Calculated properties

Formula & Space group & System & Theory & Remark & Result \\
\hline
Ga$_4$Al$_4$N$_7$As & Cm & neutral N-site vacancy (site 2 of 7), 32-atom cell, chemical potentials of the pure elements & HSE06 & doubtful: it includes the strain energy of another functional's geometry & defect formation energy 3.43 eV \\
wolframite-type InVO4 & P2/c & Ni substituting for V, 1 in 4 & r2SCAN+rVV10 & - & net spin moment of the cell 1 μB; largest spin moment on one atom 0.339 μB \\
4H-niobium diselenide & P$\bar{6}$m2 & Hf substituting for Nb (site 3 of 3), substitution level 1/12 & HSE06+D3(BJ) & doubtful: it includes the strain energy of another functional's geometry & substitution energy -0.67 eV \\
Zr$_3$O (zirconium oxide) & R$\bar{3}$c & - & GGA-PBEsol & - & density of states within about 0.4 eV of the Fermi level 0.608 states/eV per atom \\
Ca$_4$LaSe$_5$ (calcium lanthanum selenide) & I4/mmm & - & HSE06 & - & density of states within about 0.4 eV of the Fermi level 0.148 states/eV per atom \\
Cs$_3$ReO$_5$ (cesium rhenium oxide) & Cmcm & neutral O-site vacancy (site 2 of 3), 36-atom supercell & r²SCAN & - & computed widest gap near the Fermi level 2.016 eV; computed gap between filled and empty levels 1.062 eV \\
KAgZrF$_6$ (potassium silver zirconium fluoride) & P312 & neutral native Ag interstitial, 27-atom supercell & GGA-PBEsol & - & net spin moment of the cell 0.999 μB; largest spin moment on one atom 0.096 μB \\
CdCoOS & - & thin film exposing the (100) face, thickness ≈ 11 Å, indices referred to the ordered cell, Pb substituted for the outermost Cd & BEEF-vdW & doubtful: the cells may differ in a second way, such as a distortion that only some of them made, so their differences needn't come from the stated change & work function 4.63 eV \\
intermetallic AuAgSn$_4$ & C2/m & Ge substituting for Sn, substitution level 1/16 & HSE06 & - & substitution energy 0.41 eV \\
intermetallic Mn$_2$FeCo(100) surface & I$\bar{4}$m2 & 5.2 Å thick & r²SCAN & - & density of states within about 0.2 eV of the Fermi level 0.610 states/eV per atom; spin polarisation near the Fermi level -42.85 %; largest spin moment on one atom 3.845 μB \\
intermetallic RbNa$_2$Bi & Pmmn & As substituting for Bi, 25% As doping & HSE06 & - & computed widest gap near the Fermi level 0.283 eV; computed gap between filled and empty levels 0.283 eV \\
RbFeO$_6$I & P312 & - & GGA-PBEsol & - & energy of formation -1.05 eV per atom \\
LaScSe$_2$ (lanthanum scandium selenide) & R$\bar{3}$m & (11$\bar{2}$0) surface, 11.9 Å thick & r2SCAN+D3(BJ)+SOC & - & work function 2.55 eV \\
Sc$_3$In$_2$Se$_6$ (scandium indium selenide) & - & thin film exposing the (010) face, thickness ≈ 12 Å, indices referred to the ordered cell, Ga substituted for the outermost In & HSE06 & - & work function 5.25 eV \\
Hf$_2$Nb$_2$Se$_3$STe$_4$ & P1 & - & vdW-DF3-opt1 & doubtful: it includes the strain energy of another functional's geometry & energy of formation -0.87 eV per atom \\
RbNa$_4$I$_5$ (rubidium sodium iodide) & C2/m & (100) surface, 13.4 Å thick & N12 & - & computed smallest direct gap 3.196 eV \\